crystal & system & theory & remark & result \\
\hline
amorphous hydrogenated silicon with 10 at.% hydrogen content (simulated as H₁₂Si₁₀₈) & one NO molecule & r2SCAN+rVV10 & not checked against measurements; a learned potential made the glass; the search can miss sites where the gas takes an electron or reacts; for the intact gas, which may also react with the glass; in some cells the gas is partly an ion, which semilocal DFT favours & solution energy E_sol at the lowest-energy site (gas-phase reference, negative = bound, median over 5 simulation cells) -0.24 eV; ΔE_sol with ZPE (most stable site, relative to the free gas, < 0 if bound, median of 5 cells) -0.21 eV \\
gas-phase reaction Hf(OMe)3(OiPr) → Hf(OH)(OMe)3 + propene & - & PBE0-D3(BJ) & not checked against measurements & ΔH(298 K) of reaction 76.7 kJ mol⁻¹; reaction entropy change at 298 K, 1 bar 196 J/(mol K) \\
pristine surface of amorphous InGaZnO₄ & N atom (bonded to 2 C and Si, and to Zn of the surface) of intact adsorbed SiH3(NMe2), surface concentration Γ = 0.86 nm⁻² & r2SCAN on r2SCAN+rVV10 geometries & one small patch, and a learned potential made the glass; at best metastable, as a reacted form is lower & Bader atomic charge q(N) in the electronic ground state -1.38 e; Bader charge on N in the core-hole state, including the charge of the hole -1.27 e; increase in the adsorbate's Bader electron population with the core hole (an overestimate of the charge transfer) 0.30 \\
gas-phase reaction Ge(NMe2)3 → Ge(NMe2)2 + NMe2 & - & r2SCAN-D4//PBE0-D3(BJ) & not checked against measurements & bond-breaking enthalpy at 298 K 103.0 kJ mol⁻¹ \\
amorphous In-Ga-Zn oxide (In:Ga:Zn = 10:1:1) & In atom (with a share of the trapped electrons; neighbours O at 2.20, 2.20, 2.25 and 2.31 Å; nearest metal In at 2.99 Å; 1.68 Å from the defect) at an O vacancy (charge 0; the missing O was bonded to 3 In; nearest metals In at 1.7 Å, In at 2.1 Å, In at 2.1 Å, In at 3.1 Å and In at 3.6 Å) & LAK on r2SCAN geometries & such values missed their lab check, which had only other elements; a learned potential made the glass & ¹¹⁵In C_Q 238 MHz; asymmetry parameter of the nuclear quadrupole interaction 0.78 \\
binding of the C₅H₇O₂⁻ anion to [Ni(H₂O)₆]²⁺ yielding [Ni(C₅H₇O₂)(H₂O)₄]⁺ + 2 H₂O in water & ligand, in any protonation state: acetylacetonate & ωB97M-V/SMD//B3LYP-D4 with 12 explicit outer waters & this method missed its lab check; the method's mean absolute error on like measurements is 1.8 log units & log10 K_assoc at T = 25 °C 9.8; standard Gibbs free energy of reaction at 25 °C -56.0 kJ mol⁻¹ \\
single Ru adatom on one layer of pseudomorphic Pd on Cu(111) & - & r2SCAN+rVV10 & this method missed its lab check on metal adatoms; a lower site may have been missed; the added element's arrangement is assumed; one such structure, met by chance & E_ads relative to the isolated atom, incorporated or surface-restructured configuration -4.741 eV \\
clean W(110) surface & bis(cyclopentadienyl)dihydridomolybdenum adsorbed on a full inhibitor layer of aniline (bound by aniline → C6H6N* + ½ H2; 2.0 per nm²), less one molecule per cell,, 1.48 nm² of surface per supercell & rev-vdW-DF2//r2SCAN+rVV10 & not checked against measurements & energy change on adsorption of the intact molecule (negative if bound) -4.15 eV \\
Ge:ZrO₂, monoclinic P21/c, with Ge on 3.12% of cation sites and uncompensated V_O on 3.12% of O sites & fully relaxed, single Zr₃₁GeO₆₂ SQS & hybrid DFT (HSE06) & not checked against measurements & mean strain-clamped static permittivity, electronic plus ionic 19.1; average high-frequency dielectric constant ε_∞ 4.69; smallest principal static relative permittivity, strain-clamped 16.4; intermediate principal value of the clamped static dielectric tensor 19.6; largest principal static dielectric constant at fixed strain 21.4 \\
amorphous indium gallium zinc oxide with an atomic ratio of In:Ga:Zn = 4:2:3 & Zn atom (bonded to 5 O; 3.15 Å from the defect) at an O vacancy (charge +2; the missing O was bonded to 1 In, 1 Ga and 1 Zn; nearest metals Zn at 2.0 Å, Ga at 2.5 Å, In at 2.5 Å, Zn at 3.2 Å and Ga at 3.6 Å) & DFT (r2SCAN) & such values missed their lab check; a learned potential made the glass & ⁶⁷Zn NQCC (C_Q) 7.8 MHz; asymmetry parameter of the nuclear quadrupole interaction 0.40 \\
adsorbed AlClF₂ on Al-terminated Al₃Ti(110) & - & r2SCAN+rVV10//rev-vdW-DF2 & the same calculation in rev-vdW-DF2 missed its lab check & surface binding energy of the adsorbate, E_b (negative if bound) -2.42 eV; E_f (vs. Al(s), HCl(g), HF(g), H₂(g)) -6.00 eV \\
Rh(211): NHNH* → 2 NH* & - & rev-vdW-DF2 & - & breaking N–N bond length in the transition state 1.83 angstrom; ν‡ (magnitude of the imaginary frequency, fixed slab) 529 cm^-1; transition-state net Bader charge of the adsorbate -0.72 e; change in forward activation energy on including zero-point energy -0.11 eV \\
BPSG (Si₂₈B₆P₄O₇₅ model, Si:B:P = 14:3:2) & one Ar atom, one cell's bottleneck, ring composition 5 Si, 1 B, 1 P, 7 O, center 2.04 Å from the nearest unperturbed host atom, shortest guest–host distance 2.60 Å (Ar–O) & PBE0-D3(BJ) on r2SCAN+rVV10 geometries & not checked against measurements; the glass is a bond-switching model & permeation energy barrier ΔE_perm (top of the easiest pathway through the glass, with the free gas as zero) 1.12 eV; energy barrier for diffusion along the easiest path through the glass (highest point minus lowest-energy site) 1.25 eV \\
Al3 cluster on defective freestanding 1L-MoS₂, with 1 of every 16 top-face S atoms missing & most stable configuration found, no reaction with the surface & r2SCAN+rVV10 & this method missed its lab check; each separated part has a vacancy of its own; a much lower form may have been missed; the flat form isn't level & average adatom–adatom binding energy per atom of the cluster, isolated-adatom reference (positive = attractive) 0.00 eV; ΔE for detaching one adatom to infinite separation on the surface -0.27 eV \\
a free-standing (011) film of 8 cation layers cut from polar orthorhombic (Pca21) ZrO2 & polar axis c, with 1 × (NH2⁻ added on the positive face and H⁺ added on the negative face) per 38 Å² cell & r2SCAN+rVV10 & not checked against measurements; sensitive to the arrangement of H; the k-mesh can miss a band edge & χ (bulk CBM, P⁺ surface) 2.58 eV; χ (bulk CBM, P⁻ surface) 1.74 eV \\
regular Si-Si bond near the nitrided SiO₂/Si(001) interface & 1.1 Å into the Si from interface 2, at a site bonded to 1 O + 3 Si & DFT (r2SCAN) & one site in one model; shallow levels aren't counted & equilibrium charge state for any Fermi level position in the Si gap 0.00 e \\